Simulation summary

PBEsol ΔSCF on r2SCAN+rVV10 geometries predicts that a surface Co atom (bonded to 9 Co, and to Si of the adsorbate; level with the adsorbate-free surface's top heavy atom) beside the adsorbed product of the step SiCl4 → SiCl3* + Cl* on bare Co(0001) (coverage 1.19 per nm²) (remark: its lab check passed, but had no case like this; its calibration, in a metal, may not carry over; the product may have lower forms; about the mean of a spin-split line) has a Co 2p3/2 binding energy (referenced to the Fermi level, calibrated to one measured line) of 778.36 eV.